First-principles data

| compound | case | functional | remark | ground-state QTAIM charge of Si [e] | q_Bader(Si) with the core hole (hole charge included) [e] |
|---|---|---|---|---|---|
| β-Si3N4(0001) with 6.0 F and 6.0 NH per nm² | surface Si atom (bonded to F and 2 N, and to F of the adsorbate; 0.4 Å below the adsorbate-free surface's top heavy atom) beside reacted F2 (split into F (on N) and F (on Si)), adsorbate coverage of 0.67 per nm² | r2SCAN on r2SCAN+rVV10 geometries | other products may be lower | 3.18 | 3.30 |
| α-cristobalite SiO2(101) with 4.9 Si-CH3 per nm² | surface Si atom (bonded to 3 O, and to F of the adsorbate; 2.3 Å below the adsorbate-free surface's top heavy atom) beside reacted NF3 (split into CH3F2N (with CH3 from the slab, with no bond to the surface) and F (on Si)), coverage 0.61 per nm² | r2SCAN on r2SCAN+rVV10 geometries | other products may be lower | 3.24 | 3.54 |
| H-covered Si(100)-p(2×1) with all dimers doubly occupied (one H per dimer Si) | surface Si atom (bonded to 3 Si, and to Ga of the adsorbate; level with the adsorbate-free surface's top heavy atom) beside the adsorbed product of the step Si-H* + GaMe3 → Si-GaMe2* + CH4, adsorbate coverage of 0.85 per nm² | r2SCAN on r2SCAN+rVV10 geometries | the product may have lower forms | -0.02 | -1.30 |